Computed values

Within r2SCAN meta-GGA, molybdenum at the aluminum position in NiAs-type aluminum phosphide (P6_3/mmc) (1 in 24) is found to have a cell length a of 3.606 angstrom, a cell length c of 5.693 angstrom, an avg. dopant–NN distance (6 neighbors) of 2.544 angstrom and a per-atom volume change ΔV/V_0 of 0.198 %. Within r2SCAN meta-GGA, lead at the niobium position (6-fold site) in niobium silicide Nb3Si2 (P4/mbm) (1 in 18) is found to have a cell length a of 6.759 angstrom, a cell length c of 3.553 angstrom, an avg. dopant–NN distance (6 neighbors) of 2.807 angstrom and a per-atom volume change ΔV/V_0 of 2.178 %. Within r2SCAN meta-GGA, I substituting for Se in Mg2CdZnSe4 (I-42m) (1 in 16) is found to have a cell length a of 6.022 angstrom, a cell length c of 11.81 angstrom, an avg. dopant–NN distance (4 neighbors) of 2.947 angstrom and a per-atom volume change ΔV/V_0 of 3.157 %. Hafnium at the scandium position in intermetallic ScPdNiGa (F-43m) (1 in 8) was studied in r2SCAN meta-GGA, where its cell length a equals 6.185 angstrom, its avg. dopant–NN distance (8 neighbors) equals 2.662 angstrom and its per-atom volume change ΔV/V_0 equals 0.264 %. Within r2SCAN meta-GGA, bismuth at the indium position in hexagonal GaInO3 (1 in 6) is found to have a cell length a of 3.365 angstrom, a cell length c of 12.09 angstrom, an avg. dopant–NN distance (6 neighbors) of 2.362 angstrom and a per-atom volume change ΔV/V_0 of 2.304 %. Within r2SCAN meta-GGA, silicon at the gallium position (site 2 of 3) in Ga6SbAs5 (P31m) (1 in 18) is found to have a cell length a of 7.046 angstrom, a cell length c of 6.645 angstrom, an avg. dopant–NN distance (4 neighbors) of 2.411 angstrom and a per-atom volume change ΔV/V_0 of 0.535 %. Pd substituting for Mg in Mg2C (Fm-3m) (2.5% Pd) was studied in r2SCAN meta-GGA, where its cell length a equals 5.423 angstrom, its avg. dopant–NN distance (4 neighbors) equals 2.461 angstrom and its per-atom volume change ΔV/V_0 equals 0.050 %. Within HSE06 hybrid DFT, silicon at the germanium position (site 3 of 3) in Ca5Ge3O11 (P-1) (1 in 6) is found to have a cell length a of 6.973 angstrom, a lattice parameter b of 6.981 angstrom, a cell length c of 11.01 angstrom, an avg. dopant–NN distance (4 neighbors) of 1.644 angstrom and a per-atom volume change ΔV/V_0 of -0.864 %. Within r2SCAN meta-GGA, bismuth at the tin position in ordered Sn0.25Ge0.75Te (R3m) (1 in 4) is found to have a cell length a of 8.487 angstrom, a cell length c of 11.54 angstrom, an avg. dopant–NN distance (6 neighbors) of 3.151 angstrom and a per-atom volume change ΔV/V_0 of 0.858 %. Selenium at the phosphorus position (site 3 of 4) in Al5Ga2P4As3 (R3m) (1 in 16) was studied in r2SCAN meta-GGA, where its cell length a equals 3.938 angstrom, its cell length c equals 67.33 angstrom and its per-atom volume change ΔV/V_0 equals 0.265 %. Silicon at the selenium position in 1T-vanadium diselenide (1 in 18) was studied in rVV10, where its cell length a equals 3.401 angstrom, its cell length c equals 6.098 angstrom, its avg. dopant–NN distance (3 neighbors) equals 2.503 angstrom and its per-atom volume change ΔV/V_0 equals -2.126 %. Titanium at the scandium position (next to 3 As, 1 Ge and 2 Se) in Sc4GeAs2Se (P2/m) (6.25% Ti) was studied in r2SCAN meta-GGA, where its cell length a equals 6.680 angstrom, its lattice parameter b equals 3.856 angstrom, its cell length c equals 6.709 angstrom, its avg. dopant–NN distance (6 neighbors) equals 2.673 angstrom and its per-atom volume change ΔV/V_0 equals -1.059 %. Lithium at the silver position in silver aluminum sulfide (AgAlS2) (P3m1) (1 in 9) was studied in HSE06 hybrid DFT, where its cell length a equals 3.520 angstrom, its cell length c equals 6.822 angstrom, its avg. dopant–NN distance (4 neighbors) equals 2.535 angstrom and its per-atom volume change ΔV/V_0 equals -0.450 %. Within r2SCAN meta-GGA, intermetallic TiWRu3Ni3 (P-4m2) is found to have a cell length a of 3.721 angstrom, a cell length c of 7.424 angstrom, a mass density of 11.49 g cm⁻³, a mean nearest-neighbour distance of 2.591 angstrom and an average distance from Ni to its 12 nearest neighbors of 2.619 angstrom. FeNi2 (P-62m) was studied in r2SCAN meta-GGA, where its cell length a equals 6.836 angstrom and its cell length c equals 2.448 angstrom. Pb4Sn3S7 (Imm2) was studied in r2SCAN meta-GGA, where its cell length a equals 4.175 angstrom, its lattice parameter b equals 5.911 angstrom and its cell length c equals 29.25 angstrom.